When an O atom (bonded to 1 In and 3 Ga at 1.88 to 2.46 Å) in a-InGaZnO4 obtained at a quenching rate of 270 K ps⁻¹ (quenched sample no. 4, free of defects) is calculated with LAK on r2SCAN geometries (remark: such values missed their lab check; a learned potential made the glass), the nuclear quadrupole coupling constant C_Q of ¹⁷O is 3.48 MHz.